Calculated properties

With DFT (PBE), we obtain for monoclinic Bi2Pd a shortest interatomic distance d_min of 2.885 Å.
As measured, bulk MgCl2 (R-3m) has a band gap of 9.2 eV. Calculations on a freestanding sheet of α-MgCl2 (R-3m, #166) (number of layers: 1) with HSE06@PBE yield a calculated bandgap of 7.45 eV.
With DFT-LDA, we obtain for neutral Te on the Se site (Te_{Se}) in ordered CdSe0.5Te0.5 (P-4m2, #115) (32-atom host supercell, chemical potentials taken from the elemental phases) (remark: doubtful: it includes the strain energy of another functional's geometry) a defect formation enthalpy ΔH_f of 0.21 eV.
With DFT (PBEsol), we obtain for Si2CGe(11-20) (P3m1, #156) (film thickness 3.5 Å) a mean nearest-neighbour distance of 1.930 Å, a z_max − z_min of the slab's atomic positions of 2.709 Å and a shortest interatomic distance d_min of 1.791 Å.
With DFT (PBE), we obtain for a freestanding sheet of WReMoS6 an average DOS within approximately ±0.4 eV of the Fermi level of 0.477 states/eV per atom.
Calculations on Zn5Se2Te3 (R3m) with DFT (PBEsol) yield an elastic tensor component C13 of 32.68 GPa, an elastic tensor component C33 of 101.5 GPa, an elastic tensor component C44 of 22.09 GPa, a Poisson's ratio from the Hill-averaged bulk and shear moduli of 0.301, a longitudinal wave velocity of the polycrystalline aggregate of 3.981 km/s and a shear sound speed (polycrystalline) of 2.123 km/s.
Calculations on Te3Se5 (Pm-3m, #221) with DFT (PBEsol) yield an average DOS within approximately ±0.4 eV of the Fermi level of 0.545 states/eV per atom and a largest normal-mode wavenumber at the simulation cell's Brillouin-zone center of 185.6 1/cm.
Calculations on a thin film exposing the (110) face of ScAg (t ≈ 10 Å, outermost Sc atoms replaced with Mg) with DFT (PBEsol) yield a WF of 3.87 eV.